Simulation summary

[LDA (VWN)] monoclinic Ta3NbTi2C6 [C2]: density of states within about 0.4 eV of the Fermi level = 0.319 states/eV per atom
[GGA-PBEsol] In3Al5N8 [P3m1], +4.5% uniaxial strain along [0001]: lattice constant a = 3.228 Å, lattice constant c = 22.29 Å, density = 4.882 g/cm³, mean distance to the nearest neighbour = 1.971 Å, shortest distance from In to its first shell of neighbours = 2.099 Å, longest distance from In to its first shell of neighbours = 2.244 Å